r2SCAN+rVV10 gives a top Zr atom (originally bonded to 6 O) carrying 4 OCH3 (the surface has 4 H on its O atoms) on pristine monoclinic ZrO2(-111) (surface area of 1.33 nm² per cell) (remark: a state may be metastable) a Zr Bader charge of 2.67 e, a total Bader charge of the ligands of -2.71 e, a Δz(Zr), outward positive of 1.92 Å, a smallest bond length linking the zirconium atom to the surface of 2.03 Å and a number of bonds anchoring the zirconium atom to the surface that remain of 2.